## α-cristobalite SiO2(101) surface with 4.9 single silanol groups/nm², reaction O-GeH3* + NH3 → O-GeH2(NH2)* + H2 (co-reactant's ligand exchange; following O-H* + Ge2H6 → O-GeH3* + GeH4; the grafted Ge is bonded to one O of the surface; GeH3 = germyl), calculated in a cell of 1.63 square nanometers
transition-state theory on rev-vdW-DF2//r²SCAN+rVV10 results
remark: r2SCAN+rVV10 missed its lab check on barriers
base-10 logarithm of the forward reaction rate constant (s⁻¹) from the adsorbed complex at 300 °C: -4.0
base-10 logarithm of the forward reaction rate constant (s⁻¹) from the adsorbed complex at 400 °C: -1.9

## β-phase Si3N4(0001) with surface group densities of 6.0 nm⁻² (NH2) and 6.0 nm⁻² (NH), reaction N-SiH2(NHtBu)* + NH2 → N-SiH2(NH2)* + NHtBu (ligand's substitution by a radical; following N-H* + SiH2(NHtBu)2 → N-SiH2(NHtBu)* + tBuNH2; the grafted Si is bonded to one NH of the surface), cell cross-section 1.50 nm² parallel to the surface
transition-state theory on r²SCAN+rVV10 results
remark: not checked against measurements; a barrierless path may exist
log10 k (s⁻¹) for barrier crossing from the initial state of the path, 300 °C: 11.6
log10 k (s⁻¹) for barrier crossing from the initial state of the path, 400 °C: 11.6